Calculated properties

C$_{17}$H$_{14}$Cl$_{2}$O$_{4}$ (P-1) by r2SCAN+rVV10 → electron density of states mass 7.6 m_e, effective density of conduction states at 300 K 5.3e+20 per cm³, distance to the next conduction band 0.04 eV, hole mass 29 m_e, hole density of states mass 11 m_e, effective density of valence states at 300 K 9.5e+20 per cm³
Al$_{2}$Br$_{6}$I$_{2}$Mn (C2/m) by r2SCAN+U+rVV10 → electron density of states mass 9.4 m_e, effective density of conduction states at 300 K 7.2e+20 per cm³, distance to the next conduction band of its spin 0.07 eV, hole mass 6.6 m_e, hole density of states mass 9.1 m_e, effective density of valence states at 300 K 6.9e+20 per cm³